Computed values

According to r2SCAN meta-GGA, yttrium-doped In2O3 (Ia-3) with [Y_In] = 1.9×10²¹ cm⁻³ (6.25% of that sublattice) (periodic array of neutral dopants, site beside 6 O, at the undoped r2SCAN lattice, site symmetry 2) (remark: not checked against measurements; another form is close in energy, and other methods may prefer it) has a linear lattice strain per dopant density of 1.56 Å³ and a computed change in the band gap from the dopants' lattice strain alone of -0.051 eV.